{"formula": "Si(110), with one H on each top Si atom", "case": "etch step (*Si)(*SiH)2SiH + H2O(g) + H2O(g) → (*SiH)2SiH(OH) + *SiH + H2O(g) (H2O breaking the Si-Si back bond, with a second H2O as the proton's relay), 1.25 nm² cell", "xc": "HSE06-D3(BJ)//r2SCAN+rVV10 with a ωB97M-V cluster correction", "remark": "r2SCAN+rVV10 missed its lab check on barriers; a higher saddle may lie on the way; a lower path may exist; the saddle covers only a later part of the step; the saddle covers only part of the step", "reverse activation energy relative to the adsorbed products [eV]": 1.87}
{"formula": "a 6-atom Zn cluster on bare TiC(100)", "case": "lowest heaped or upright form", "xc": "r2SCAN+rVV10", "shortest Zn-Zn bond length in the cluster [Å]": 2.36, "min. distance to a surface carbon atom [Å]": 1.99, "q_B(cluster) [e]": 0.87, "total Hirshfeld spin moment of the cluster [μ_B]": 0.0, "metal–support adhesion energy of the whole cluster, with the free cluster held in its adsorbed shape (positive if bound) [eV]": 6.60}
{"formula": "germanium (100)-(2×1) with a single fluorine on each dimer atom", "case": "etch step (*Ge)GeF3 + Br(g) → *Ge• + GeBrF3(g) (Br• breaking the last Ge-Ge back bond; once the site has reacted with 2 F2), periodic surface cell, 1.28 nm² in area", "xc": "HSE06-D3(BJ)//r2SCAN+rVV10", "remark": "not checked against measurements; other bonds change too", "desorption energy of the gaseous reaction product [eV]": 0.65}
{"formula": "bare GaAs(110) surface", "case": "surface Ga atom (bonded to 3 As, and to Co of the adsorbate; 0.3 Å below the adsorbate-free surface's top heavy atom) beside intact adsorbed CoCp(CO)2, at a coverage of 0.74/nm²", "xc": "r2SCAN on r2SCAN+rVV10 geometries", "ground-state partial charge on Ga from Bader analysis [e]": 0.66, "q_Bader(Ga) with the core hole (hole charge included) [e]": 0.53}